* tetragonal (P42/nmc) ZrO2 with Si on 6.25% of the cation sites, clamped to the polar phase's (111) plane at -1% biaxial strain, in its own lowest orientation, one quasi-random Zr30Si2O64 cell: LDA (remark: not checked against measurements) shortest pseudocubic lattice parameter 5.008 Å, intermediate pseudocubic lattice parameter 5.012 Å, longest pseudocubic lattice parameter 5.160 Å
* antipolar orthorhombic Hf<sub>0.5</sub>Zr<sub>0.5</sub>O<sub>2</sub> (Pbca) with 3.12 cat.% La, 3.12 cat.% Y and charge-compensating oxygen vacancies (1.56% of O sites), stress-free, one quasi-random Hf15Zr15LaYO63 cell: r2SCAN (remark: not checked against measurements) shortest pseudocubic lattice parameter 5.044 Å, intermediate pseudocubic lattice parameter 5.115 Å, longest pseudocubic lattice parameter 5.271 Å